Crystal  Space group  Theory  Energy of formation [eV per atom]
Pd$_{4}$Pt$_{4}$SiGe$_{3}$  #107  HSE06  -0.69
Sc$_{3}$Pd$_{2}$Al$_{3}$Si  #189  r2SCAN  -0.77